Computed values

We ran GGA-PBEsol on Ti3N2P2 [P21/m] and found that its electronic DOS in a window of about ±0.4 eV centered on the Fermi energy is 0.215 states/eV per atom. We ran HSE06@PBE on MgCd$_{2}$Te$_{3}$ [No. 156] (-2.4% [11$\bar{2}$0] uniaxial strain) and found that its calculated band gap is 1.72 eV. We ran PBE+D3(BJ) on CdZnTeSe [No. 160] ([1$\bar{1}$00], [0001] shear strain component = +2.4%) (remark: doubtful: it includes the strain energy of another functional's geometry) and found that its strain energy is 0.748 meV atom⁻¹. When GdNi$_{2}$In$_{7}$ [No. 139] is calculated with PBE+U, the largest atomic spin magnetic moment is 6.950 μB.